Computed values

Crystal; Theory; Remark; Result
orthorhombic AuSn₄(110) with a trigonal ZrTe₂(0001) overlayer; r2SCAN+rVV10; -; "work of separation 0.452 J/m²; shortest distance across 2.97 Å; contact potential 0.600 eV"
Au(111) on MoN(0001) (δ-MoN structure); r2SCAN+rVV10; -; "work of separation 1.87 J/m²; work of adhesion (at most twice the metal's surface energy) 1.87 J/m²; spacing 1.73 Å"
orthorhombic AlInN₂(100) [wurtzite (11-20)]/hexagonal ZnO(11-20), coincidence cell 2; r2SCAN+rVV10 with HSE06 band edges; -; "valence offset (film less substrate) 0.862 eV; conduction offset (film less substrate) 0.855 eV"
orthorhombic Ag₂BaSnS₄(001) with a body-centered tetragonal In(110) overlayer; r2SCAN+rVV10; -; "shortest distance across 2.73 Å; interface dipole -0.387 eV"
cubic BaSnO₃(100) with a tetragonal SrHCl(001) overlayer; r2SCAN+rVV10; -; "work of separation 0.733 J/m²; shortest distance across 2.58 Å; interface dipole -0.235 eV"
rhombohedral Al₂O₃(0001) with a rhombohedral Fe₂O₃(0001) overlayer; r2SCAN+rVV10; -; "work of separation 3.76 J/m²; shortest distance across 1.99 Å; interface dipole -1.83 eV"
hexagonal MoS₂(0001) with an orthorhombic SrSn(001) overlayer, coincidence cell 2; r2SCAN+rVV10; this method failed a lab check: work of separation; work of separation 0.563 J/m²
monoclinic Bi₂O₃(10-1) with a L12 Ni₃Si(100) overlayer; r2SCAN+rVV10; -; "shortest distance across 1.91 Å; interface dipole 1.67 eV"
interface between Ni(111) and fluorite-type CdF₂(110); r2SCAN+rVV10 with HSE06 band edges; -; electron barrier 0.569 eV
fcc Cu(110) with a rhombohedral Ni₃Se₂(10-11) overlayer, coincidence cell 2; r2SCAN+rVV10; -; "work of separation 1.87 J/m²; shortest distance across 2.32 Å; contact potential 0.0938 eV"
tetragonal AlGaAs₂(112) [zincblende (110)] with a hexagonal TaB₂(0001) overlayer; r2SCAN+rVV10; this method failed a lab check: work of separation; work of separation 2.88 J/m²
hexagonal BaNiO₃(10-10) with a tetragonal ZrH₂(101) overlayer; r2SCAN+rVV10; -; "shortest distance across 1.98 Å; interface dipole 1.09 eV"
hexagonal GaN(11-20) with a B2 YAg(110) overlayer; r2SCAN+rVV10; this method failed a lab check: work of separation; work of separation 2.23 J/m²
WS2 on BiITe; r2SCAN+rVV10; -; "binding energy 14.1 meV/Å²; spacing 3.55 Å; interface dipole 0.0272 eV"
junction between Ge and In₀.₃₁₂₅Ga₀.₆₈₇₅As₀.₅P₀.₅, strained to Ge (110); HSE06 + SOC; -; "hole barrier from the first layer into the second 0.703 eV; computed first layer's gap 0.716 eV; computed second layer's gap 1.48 eV"
Fm-3m Na2O(110) on Fd-3m Ge(110), fit 2; r2SCAN+rVV10; -; "work of separation 1.44 J/m²; shortest distance across 1.93 Å; interface dipole -3.48 eV"